DFT results

According to DFT-PBE, substitutional Al on the Sn site (Al_Sn) in rhombohedral Mg2SnGeO6 (#146) (1/4 substitution) has a lattice constant a of 5.138 Å, a lattice constant c of 14.02 Å, a mean distance from the doped site to its 6 nearest neighbours of 1.956 Å and a change in volume per atom of -1.805 %. According to DFT-PBEsol, substitutional As on the S site (As_S) (site 1 of 3) in triclinic Cd2SSe (#1) (1/6 substitution) has a lattice constant a of 4.221 Å, a lattice constant b of 7.298 Å, a lattice constant c of 11.20 Å, a mean distance from the doped site to its 4 nearest neighbours of 2.582 Å and a change in volume per atom of 0.844 %. According to DFT-PBEsol, tetragonal Pb2TiRuO6 (#87) has a lattice constant a of 5.535 Å and a lattice constant c of 7.879 Å. According to DFT-PBE, substitutional As on the Ge site (As_Ge) in monoclinic Pt2GeSi (#11) (x_As = 12.5%) has a lattice constant a of 5.740 Å, a lattice constant b of 3.689 Å, a lattice constant c of 6.134 Å, a mean distance from the doped site to its 8 nearest neighbours of 2.749 Å and a change in volume per atom of 0.527 %. At the r2SCAN+D3(BJ) level, 1T-TiSe2 shows a lattice constant a of 3.536 Å and a lattice constant c of 6.040 Å. As measured, it has a = 3.534 Å. At the DFT-PBEsol level, substitutional F on the O site (F_O) in tetragonal ZrO2 (#137) (1/16 substitution) shows a lattice constant a of 3.602 Å, a lattice constant c of 5.137 Å, a mean distance from the doped site to its 2 nearest neighbours of 2.163 Å and a change in volume per atom of 0.443 %. According to PBE+D3(BJ), substitutional vanadium on the Ti site in trigonal TiAsCl (#156) (-1% (0001) epitaxial strain, dopant fraction 1/9) has a lattice constant a of 3.422 Å, a lattice constant c of 5.926 Å, a mean distance from the doped site to its 6 nearest neighbours of 2.478 Å and a change in volume per atom of 0.087 %. According to DFT (r2SCAN), wurtzite SiGe (#186) has a lattice constant a of 3.904 Å, a lattice constant c of 6.451 Å, a density of 3.928 g/cm³, a mean distance to the nearest neighbour of 2.396 Å and a shortest distance between two atoms other than H of 2.396 Å. At the DFT-PBEsol level, substitutional B on the C site (B_C) in Zr2CS MAX phase (1/8 substitution) shows a lattice constant a of 3.398 Å, a lattice constant c of 12.13 Å, a mean distance from the doped site to its 6 nearest neighbours of 2.349 Å and a change in volume per atom of 0.743 %. At the DFT-PBEsol level, substitutional Zr on the Ti site (Zr_Ti) (15-fold site) in hexagonal Ti5Ge3 (#193) (1/20 substitution) shows a lattice constant a of 7.515 Å, a lattice constant c of 5.162 Å, a mean distance from the doped site to its 15 nearest neighbours of 3.053 Å and a change in volume per atom of 1.066 %. At the DFT-PBEsol level, substitutional vanadium on the Cr site in A15 Cr3Ge (x_V = 16.7%) shows a lattice constant a of 4.553 Å, a mean distance from the doped site to its 14 nearest neighbours of 2.649 Å and a change in volume per atom of 1.646 %. According to DFT-PBEsol, As substituting for P (next to 2 Al and 2 Ga) in GaAl2P3 (Imm2) (1 in 15) has a lattice constant a of 3.871 Å, a lattice constant b of 11.62 Å, a lattice constant c of 5.473 Å, a mean distance from the doped site to its 4 nearest neighbours of 2.434 Å and a change in volume per atom of 0.769 %.